DFT results

Calculations on a neutral Cl vacancy (site 1 of 3) in SnCl2 in C2/m (27-atom cell) with r2SCAN+rVV10 yield a net magnetic moment of the simulation cell (spin only) of 0.999 μ_B and a largest local magnetic moment (spin contribution) of 0.212 μ_B. With PBEsol, we obtain for Ag2SiTe3 in Cmc21 an electron band mass of 0.07 mₑ.